When an O atom (bonded to 2 In, 1 Ga and 1 Zn; 3.54 Å from the defect) at an O vacancy (charge 0; the missing O was bonded to 3 In and 1 Zn; nearest metals In at 1.3 Å, In at 2.1 Å, Zn at 2.2 Å, In at 2.9 Å and Ga at 3.0 Å) in amorphous InGaZnO4 is calculated with r²SCAN (remark: such values missed their lab check; a learned potential made the glass), the quadrupole coupling C_Q of ¹⁷O is 1.70 MHz and the field-gradient asymmetry η is 0.71.